Compound; Symmetry; Theory; Volume-specific absorption cross-section σ_abs/V of a small sphere in H₂O (400–700 nm) [μm²/μm³]; Volume-specific absorption cross-section σ_abs/V of a small sphere in H₂O (700–1350 nm) [μm²/μm³]
ZrIn2Sb; P4mm; DFT (r2SCAN); 12; 3.6
La3Ni2P2N3; I4/mmm; DFT (r2SCAN); 10; 12
Ba2RhPtGa6; R-3m; DFT (r2SCAN); 15; 4.6
DyCd3; Cmcm; DFT (r2SCAN); 20; 5.1